[scalar-relativistic ωB97M-V] isolated system of one neutral magnesium atom and one neutral lutetium atom, lowest state found, referenced to the free atoms (remark: not checked against measurements): interaction energy (1.2 Å apart) = 49.47 eV, interaction energy (1.3 Å apart) = 34.14 eV, interaction energy (1.4 Å apart) = 23.85 eV, interaction energy (1.5 Å apart) = 17.04 eV, interaction energy (1.6 Å apart) = 12.46 eV, interaction energy (1.8 Å apart) = 7.075 eV
[scalar-relativistic r2SCAN] isolated system of one neutral yttrium atom and one neutral tin atom, lowest state found, referenced to the free atoms (remark: not checked against measurements): interaction energy (0.7 Å apart) = 978.5 eV, interaction energy (0.8 Å apart) = 586.4 eV, interaction energy (0.9 Å apart) = 362.3 eV, interaction energy (1 Å apart) = 233.3 eV, interaction energy (1.1 Å apart) = 155.3 eV, interaction energy (1.2 Å apart) = 105.3 eV
[scalar-relativistic Hartree-Fock] isolated system of one neutral carbon atom and one neutral tin atom, lowest state found, referenced to the free atoms (remark: not checked against measurements): interaction energy (1 Å apart) = 52.77 eV, interaction energy (1.1 Å apart) = 34.41 eV, interaction energy (1.2 Å apart) = 22.38 eV, interaction energy (1.3 Å apart) = 14.37 eV, interaction energy (1.4 Å apart) = 8.880 eV, interaction energy (1.5 Å apart) = 4.885 eV
[scalar-relativistic r2SCAN] isolated system of one neutral xenon atom and one neutral osmium atom, lowest state found, referenced to the free atoms (remark: not checked against measurements; lacks spin-orbit coupling, which matters here): interaction energy (1.2 Å apart) = 140.0 eV, interaction energy (1.3 Å apart) = 91.94 eV, interaction energy (1.4 Å apart) = 60.31 eV, interaction energy (1.5 Å apart) = 39.76 eV, interaction energy (1.6 Å apart) = 26.32 eV, interaction energy (1.8 Å apart) = 11.36 eV
[scalar-relativistic PBE0] isolated system of one neutral boron atom and one neutral iridium atom, lowest state found, referenced to the free atoms (remark: not checked against measurements): interaction energy (0.5 Å apart) = 598.3 eV, interaction energy (0.6 Å apart) = 333.9 eV
[scalar-relativistic CCSD(T)] isolated system of one neutral sodium atom and one neutral molybdenum atom, lowest state found, referenced to the free atoms (remark: not checked against measurements): interaction energy (0.25 Å apart) = 5390.2 eV, interaction energy (0.3 Å apart) = 3509.3 eV, interaction energy (0.35 Å apart) = 2401.6 eV, interaction energy (0.4 Å apart) = 1716.8 eV, interaction energy (0.45 Å apart) = 1263.7 eV, interaction energy (0.5 Å apart) = 935.7 eV
[scalar-relativistic ωB97M-V] isolated system of one neutral titanium atom and one neutral cesium atom, lowest state found, referenced to the free atoms (remark: not checked against measurements): interaction energy (2.2 Å apart) = 1.991 eV, interaction energy (2.4 Å apart) = 0.886 eV, interaction energy (2.6 Å apart) = 0.314 eV, interaction energy (2.8 Å apart) = -0.030 eV
[scalar-relativistic PBE0] isolated system of one neutral manganese atom and one neutral molybdenum atom, lowest state found, referenced to the free atoms (remark: not checked against measurements): interaction energy (2 Å apart) = 0.319 eV, interaction energy (2.2 Å apart) = -0.247 eV
[scalar-relativistic r2SCAN] an isolated pair of neutral Si and Cr atoms, lowest electronic state found, relative to the separate atoms (remark: not checked against measurements): interaction energy (0.15 Å apart) = 11459.6 eV, interaction energy (0.2 Å apart) = 6553.9 eV, interaction energy (0.25 Å apart) = 4173.2 eV, interaction energy (0.3 Å apart) = 2806.4 eV, interaction energy (0.35 Å apart) = 1901.2 eV, interaction energy (0.4 Å apart) = 1327.5 eV
[scalar-relativistic CCSD(T)] isolated system of one neutral phosphorus atom and one neutral barium atom, lowest state found, referenced to the free atoms (remark: not checked against measurements): interaction energy (1.8 Å apart) = 6.126 eV, interaction energy (2 Å apart) = 1.742 eV, interaction energy (2.2 Å apart) = -0.335 eV, interaction energy (2.4 Å apart) = -1.179 eV
[scalar-relativistic LDA] isolated system of one neutral manganese atom and one neutral indium atom, lowest state found, referenced to the free atoms (remark: not checked against measurements): interaction energy (0.7 Å apart) = 589.4 eV, interaction energy (0.8 Å apart) = 354.5 eV, interaction energy (0.9 Å apart) = 225.4 eV, interaction energy (1 Å apart) = 147.7 eV, interaction energy (1.1 Å apart) = 97.15 eV, interaction energy (1.2 Å apart) = 63.74 eV
[scalar-relativistic PBE0] isolated system of one neutral vanadium atom and one neutral selenium atom, lowest state found, referenced to the free atoms (remark: not checked against measurements): interaction energy (0.25 Å apart) = 8351.8 eV, interaction energy (0.3 Å apart) = 5442.9 eV, interaction energy (0.35 Å apart) = 3761.6 eV, interaction energy (0.4 Å apart) = 2609.4 eV, interaction energy (0.45 Å apart) = 1815.5 eV, interaction energy (0.5 Å apart) = 1300.5 eV
[scalar-relativistic PBE0] isolated system of one neutral oxygen atom and one neutral cesium atom, lowest state found, referenced to the free atoms (remark: not checked against measurements): interaction energy (0.2 Å apart) = 7987.3 eV, interaction energy (0.25 Å apart) = 4920.1 eV, interaction energy (0.3 Å apart) = 3251.1 eV, interaction energy (0.35 Å apart) = 2267.1 eV, interaction energy (0.4 Å apart) = 1625.8 eV, interaction energy (0.45 Å apart) = 1179.5 eV
[scalar-relativistic PBE0] isolated system of one neutral neon atom and one neutral manganese atom, lowest state found, referenced to the free atoms (remark: not checked against measurements): interaction energy (0.125 Å apart) = 12095.1 eV, interaction energy (0.15 Å apart) = 8751.6 eV, interaction energy (0.2 Å apart) = 4979.8 eV, interaction energy (0.25 Å apart) = 3105.0 eV, interaction energy (0.3 Å apart) = 2086.8 eV, interaction energy (0.35 Å apart) = 1468.6 eV
[scalar-relativistic PBE0] isolated system of one neutral ruthenium atom and one neutral platinum atom, lowest state found, referenced to the free atoms (remark: not checked against measurements): interaction energy (0.4 Å apart) = 7760.7 eV, interaction energy (0.45 Å apart) = 5386.2 eV, interaction energy (0.5 Å apart) = 3825.6 eV, interaction energy (0.6 Å apart) = 2082.1 eV, interaction energy (0.7 Å apart) = 1198.6 eV, interaction energy (0.8 Å apart) = 699.2 eV
[scalar-relativistic ωB97M-V] isolated system of one neutral germanium atom and one neutral lutetium atom, lowest state found, referenced to the free atoms (remark: not checked against measurements): interaction energy (2.4 Å apart) = -1.938 eV